DFT results

Task: estimate the DFT (PBEsol) result for In3GaAl8As12 (Cm).
Answer: computed band gap 1.11 eV